DFT results

According to r2SCAN meta-GGA, a Ga atom (bonded to 4 O; 3.87 Å from the defect) at an O vacancy (charge 0; the missing O was bonded to 1 In and 2 Ga; nearest metals Ga at 1.4 Å, In at 1.7 Å, Ga at 2.6 Å, Ga at 3.5 Å and Ga at 3.5 Å) in amorphous In-Ga oxide (In:Ga = 1:5) (remark: not checked against measurements; a learned potential made the glass; includes a lasting rearrangement of the glass; with the core hole its sign may differ) has an initial-state Ga 1s binding-energy shift (relative to its element's mean in the defect-free film) of 0.16 eV and an initial-state Ga 1s binding-energy shift (relative to the same atom without the defect) of 0.06 eV.
At the r2SCAN meta-GGA level, a Ga atom (bonded to 4 O; 1.63 Å from the defect) at an O vacancy (charge +2; the missing O was bonded to 2 Ga and 1 Zn; nearest metals Ga at 1.6 Å, Ga at 2.0 Å, Zn at 2.0 Å, Zn at 3.0 Å and Zn at 3.4 Å) in amorphous gallium-zinc oxide (1:1 Ga:Zn) (remark: not checked against measurements; a learned potential made the glass; includes a lasting rearrangement of the glass; without the cell's charged background, about 0.2 eV higher per unit of positive charge; with the core hole its sign may differ) shows an initial-state Ga 1s binding-energy shift (relative to its element's mean in the defect-free film) of -0.14 eV and an initial-state Ga 1s binding-energy shift (relative to the same atom without the defect) of -0.33 eV.
According to r2SCAN meta-GGA, a Ga atom (bonded to 4 O; 3.05 Å from the defect) at an O vacancy holding one H (charge +1; as H on metal; the missing O was bonded to 3 Ga; nearest metals Ga at 1.9 Å, Ga at 2.1 Å, Ga at 2.1 Å, Ga at 3.0 Å and Ga at 3.2 Å) in amorphous Ga2O3 (remark: not checked against measurements; a learned potential made the glass; without the cell's charged background, about 0.2 eV higher per unit of positive charge; with the core hole its sign may differ) has an initial-state Ga 1s binding-energy shift (relative to its element's mean in the defect-free film) of -0.08 eV and an initial-state Ga 1s binding-energy shift (relative to the same atom without the defect) of 0.07 eV.
According to r2SCAN meta-GGA, a Ga atom (bonded to 4 O; 3.30 Å from the defect) at interstitial H (charge -1; as a hydroxyl; nearest metals Ga at 2.5 Å, Zn at 2.6 Å, Ga at 2.7 Å, Zn at 2.7 Å and Zn at 2.7 Å) in amorphous gallium-zinc oxide (1:2 Ga:Zn) (remark: not checked against measurements; a learned potential made the glass; metals trap two of the electrons, and in HSE06 such forms are almost never as stable as charge +1; without the cell's charged background, about 0.2 eV higher per unit of positive charge; with the core hole its sign may differ) has an initial-state Ga 1s binding-energy shift (relative to its element's mean in the defect-free film) of 0.36 eV and an initial-state Ga 1s binding-energy shift (relative to the same atom without the defect) of -0.21 eV.
According to r2SCAN meta-GGA, a Ga atom (neighbours O at 1.82, 1.86 and 1.87 Å; H at 1.55 Å; nearest metal Ga at 3.03 Å; 1.55 Å from the defect) at an O vacancy holding two H (charge 0; as two H on metals; the missing O was bonded to 2 In and 2 Ga; nearest metals Ga at 1.8 Å, In at 2.3 Å, Ga at 2.5 Å, In at 2.6 Å and Ga at 3.5 Å) in amorphous indium-gallium oxide (3:1 In:Ga) (remark: not checked against measurements; a learned potential made the glass; with the core hole its sign may differ) has an initial-state Ga 1s binding-energy shift (relative to its element's mean in the defect-free film) of -0.02 eV and an initial-state Ga 1s binding-energy shift (relative to the same atom without the defect) of 0.09 eV.
At the r2SCAN meta-GGA level, a Ga atom (neighbours O at 1.88, 1.89 and 1.93 Å; H at 1.53 Å; nearest metal Ga at 2.87 Å; 1.53 Å from the defect) at an O vacancy holding one H (charge -1; as H on metal; the missing O was bonded to 3 Ga; nearest metals Ga at 1.7 Å, Ga at 1.7 Å, Ga at 1.7 Å, Ga at 3.5 Å and Ga at 3.7 Å) in amorphous In-Ga-Zn oxide (In:Ga:Zn = 1:4:1) (remark: not checked against measurements; a learned potential made the glass; metals trap two of the electrons, and in HSE06 such forms are almost never as stable as charge +1; without the cell's charged background, about 0.2 eV higher per unit of positive charge; with the core hole its sign may differ) shows an initial-state Ga 1s binding-energy shift (relative to its element's mean in the defect-free film) of -0.45 eV and an initial-state Ga 1s binding-energy shift (relative to the same atom without the defect) of -0.34 eV.
At the r2SCAN meta-GGA level, a Ga atom (bonded to 4 O; 3.31 Å from the defect) at interstitial H (charge -1; as H on metal; nearest metals Ga at 1.6 Å, Zn at 1.9 Å, Ga at 3.0 Å, Ga at 3.3 Å and Ga at 3.6 Å) in amorphous gallium-zinc oxide (2:1 Ga:Zn) (remark: not checked against measurements; a learned potential made the glass; usually not the lowest form at this charge; includes a lasting rearrangement of the glass; without the cell's charged background, about 0.2 eV higher per unit of positive charge; with the core hole its sign may differ) shows an initial-state Ga 1s binding-energy shift (relative to its element's mean in the defect-free film) of -0.17 eV and an initial-state Ga 1s binding-energy shift (relative to the same atom without the defect) of 0.22 eV.
At the r2SCAN meta-GGA level, a Ga atom (bonded to 4 O; to 5 O without the defect; 2.84 Å from the defect) at interstitial H (charge -1; as a hydroxyl; nearest metals Ga at 2.4 Å, In at 2.6 Å, Ga at 2.7 Å, Ga at 2.8 Å and Ga at 3.1 Å) in amorphous In-Ga oxide (In:Ga = 1:2) (remark: not checked against measurements; a learned potential made the glass; metals trap two of the electrons, and in HSE06 such forms are almost never as stable as charge +1; includes a lasting rearrangement of the glass; without the cell's charged background, about 0.2 eV higher per unit of positive charge; with the core hole its sign may differ) shows an initial-state Ga 1s binding-energy shift (relative to its element's mean in the defect-free film) of 0.29 eV and an initial-state Ga 1s binding-energy shift (relative to the same atom without the defect) of 0.38 eV.
According to r2SCAN meta-GGA, a Ga atom (neighbours O at 1.91, 1.93, 2.05, 2.07 and 2.13 Å; H at 1.62 Å; nearest metal In at 2.97 Å; 1.62 Å from the defect) at an O vacancy with one H 3.5 Å away (charge -1; as H on metal; the missing O was bonded to 3 In and 1 Ga; the metals nearest to the vacant site are In at 1.6 Å, In at 1.8 Å, In at 2.2 Å, Zn at 3.5 Å and Ga at 3.6 Å) in non-crystalline InGaZnO₄ (remark: not checked against measurements; a learned potential made the glass; metals trap two of the electrons, and in HSE06 such forms are almost never as stable as charge +1; without the cell's charged background, about 0.2 eV higher per unit of positive charge; with the core hole its sign may differ) has an initial-state Ga 1s binding-energy shift (relative to its element's mean in the defect-free film) of -0.18 eV and an initial-state Ga 1s binding-energy shift (relative to the same atom without the defect) of 0.09 eV.
At the r2SCAN meta-GGA level, a Ga atom (bonded to 4 O; 3.72 Å from the defect) at interstitial H (charge -1; as a hydroxyl; nearest metals Ga at 2.4 Å, In at 2.5 Å, In at 2.6 Å, Ga at 2.9 Å and In at 3.1 Å) in amorphous 3:1:1 indium-gallium-zinc oxide (remark: not checked against measurements; a learned potential made the glass; it may ionize in a larger cell; metals trap two of the electrons, and in HSE06 such forms are almost never as stable as charge +1; includes a lasting rearrangement of the glass; without the cell's charged background, about 0.2 eV higher per unit of positive charge; with the core hole its sign may differ) shows an initial-state Ga 1s binding-energy shift (relative to its element's mean in the defect-free film) of -0.04 eV and an initial-state Ga 1s binding-energy shift (relative to the same atom without the defect) of -0.10 eV.
At the r2SCAN meta-GGA level, a Ga atom (bonded to 5 O; 2.48 Å from the defect) at an O vacancy holding two H (charge +2; as one H on metal and a hydroxyl; the missing O was bonded to 3 Ga; nearest metals Ga at 1.9 Å, Ga at 2.0 Å, Ga at 2.1 Å, Zn at 3.0 Å and Ga at 3.1 Å) in amorphous gallium-zinc oxide (5:1 Ga:Zn) (remark: not checked against measurements; a learned potential made the glass; without the cell's charged background, about 0.2 eV higher per unit of positive charge; with the core hole its sign may differ) shows an initial-state Ga 1s binding-energy shift (relative to its element's mean in the defect-free film) of -0.04 eV and an initial-state Ga 1s binding-energy shift (relative to the same atom without the defect) of 0.01 eV.
At the r2SCAN meta-GGA level, a Ga atom (bonded to 4 O; 3.58 Å from the defect) at interstitial H (charge -1; as H on metal; nearest metals Zn at 1.6 Å, Zn at 1.9 Å, Ga at 2.5 Å, Zn at 2.6 Å and Ga at 3.0 Å) in amorphous 1:1:2 indium-gallium-zinc oxide (remark: not checked against measurements; a learned potential made the glass; usually not the lowest form at this charge; without the cell's charged background, about 0.2 eV higher per unit of positive charge; with the core hole its sign may differ) shows an initial-state Ga 1s binding-energy shift (relative to its element's mean in the defect-free film) of -0.08 eV and an initial-state Ga 1s binding-energy shift (relative to the same atom without the defect) of -0.06 eV.
At the r2SCAN meta-GGA level, a Ga atom (bonded to 5 O; 2.91 Å from the defect) at interstitial H (charge -1; as a hydroxyl; nearest metals Zn at 2.7 Å, Ga at 2.7 Å, Ga at 2.9 Å, In at 2.9 Å and Ga at 3.2 Å) in amorphous 1:3:2 indium-gallium-zinc oxide (remark: not checked against measurements; a learned potential made the glass; metals trap two of the electrons, and in HSE06 such forms are almost never as stable as charge +1; without the cell's charged background, about 0.2 eV higher per unit of positive charge; with the core hole its sign may differ) shows an initial-state Ga 1s binding-energy shift (relative to its element's mean in the defect-free film) of 0.38 eV and an initial-state Ga 1s binding-energy shift (relative to the same atom without the defect) of 0.20 eV.
According to r2SCAN meta-GGA, a Ga atom (bonded to 4 O; 3.43 Å from the defect) at interstitial H (charge +1; as a hydroxyl; nearest metals Ga at 2.4 Å, Ga at 2.7 Å, Ga at 2.7 Å, Ga at 3.4 Å and In at 3.5 Å) in amorphous 2:3:1 indium-gallium-zinc oxide (remark: not checked against measurements; a learned potential made the glass; without the cell's charged background, about 0.2 eV higher per unit of positive charge; with the core hole its sign may differ) has an initial-state Ga 1s binding-energy shift (relative to its element's mean in the defect-free film) of -0.34 eV and an initial-state Ga 1s binding-energy shift (relative to the same atom without the defect) of -0.01 eV.
At the r2SCAN meta-GGA level, a Ga atom (bonded to 5 O; 3.34 Å from the defect) at interstitial H (charge -1; as a hydroxyl; nearest metals Ga at 2.3 Å, Ga at 2.5 Å, In at 2.6 Å, Ga at 2.6 Å and In at 2.9 Å) in amorphous indium-gallium oxide (1:1 In:Ga) (remark: not checked against measurements; a learned potential made the glass; metals trap two of the electrons, and in HSE06 such forms are almost never as stable as charge +1; includes a lasting rearrangement of the glass; without the cell's charged background, about 0.2 eV higher per unit of positive charge; with the core hole its sign may differ) shows an initial-state Ga 1s binding-energy shift (relative to its element's mean in the defect-free film) of 0.03 eV and an initial-state Ga 1s binding-energy shift (relative to the same atom without the defect) of 0.14 eV.
At the r2SCAN meta-GGA level, a Ga atom (bonded to 5 O; 3.79 Å from the defect) at an O vacancy with one H 3.5 Å away (charge -1; as H on metal; the missing O was bonded to 2 In and 1 Ga; the metals nearest to the vacant site are In at 1.7 Å, In at 1.8 Å, In at 2.1 Å, In at 3.0 Å and In at 3.6 Å) in amorphous 4:1:1 indium-gallium-zinc oxide (remark: not checked against measurements; a learned potential made the glass; it may ionize in a larger cell; metals trap two of the electrons, and in HSE06 such forms are almost never as stable as charge +1; without the cell's charged background, about 0.2 eV higher per unit of positive charge; with the core hole its sign may differ) shows an initial-state Ga 1s binding-energy shift (relative to its element's mean in the defect-free film) of -0.04 eV and an initial-state Ga 1s binding-energy shift (relative to the same atom without the defect) of -0.12 eV.